HSE06 run on near-interface Ge vacancy in a pseudomorphic Si0.75Ge0.25/Si(001) heterostructure, in the Si0.75Ge0.25, 3.4 Å away from interface 1, site bonded to 2 germanium and 2 silicon atoms (remark: one site in one model; includes a wider rearrangement of the stack; this method missed its lab check) finished: vertical level above valence band of Si0.75Ge0.25 (charge 0 to -1) = 0.64 eV, relaxation energy after the vertical transition (charge 0 to -1) = 0.13 eV, vertical level above valence band of Si0.75Ge0.25 (charge -1 to 0) = 0.21 eV, relaxation energy after the vertical transition (charge -1 to 0) = 0.29 eV, mass-weighted displacement ΔQ between the charge states (0/-1) = 7.1 amu^½ Å
HSE06 run on a Si dangling bond (backed by three Si) near the interface of SiO2 on Si0.75Ge0.25(001) strained to Si, 0.8 Å into the Si0.75Ge0.25 from interface 2 (remark: one site in one model; this method failed its lab check on Si and SiC) finished: vertical level above valence band of Si0.75Ge0.25 (charge 0 to -1) = 0.89 eV, relaxation energy after the vertical transition (charge 0 to -1) = 0.20 eV, vertical level above valence band of Si0.75Ge0.25 (charge -1 to 0) = 0.37 eV, relaxation energy after the vertical transition (charge -1 to 0) = 0.31 eV, mass-weighted displacement ΔQ between the charge states (0/-1) = 2.4 amu^½ Å
HSE06 run on O vacancy close to the interface of a HfO2/SiO2 gate stack on Si0.75Ge0.25(001) biaxially strained to match Si, 0.1 Å into the amorphous SiO2 from interface 1, the upper (001) face of Si0.75Ge0.25 against SiO2, at a site bonded to 2 Si (remark: one site in one model; one charge is only metastable; this method missed its lab check) finished: vertical level above valence band of Si0.75Ge0.25 (charge -2 to -1) = 0.83 eV, relaxation energy after the vertical transition (charge -2 to -1) = 0.37 eV, mass-weighted displacement ΔQ between the charge states (-1/-2) = 3.1 amu^½ Å